We ran GGA-PBEsol on a neutral In vacancy (site 5 of 5) in In5As2Sb3 in Cm (30-atom cell, from the pure elements) (remark: doubtful) and found that its defect formation energy is 2.20 eV.
We ran GGA-PBE on a neutral Hf interstitial in monoclinic HfO2 in P21/c (24-atom cell, O-rich) and found that its defect formation energy is 16.42 eV.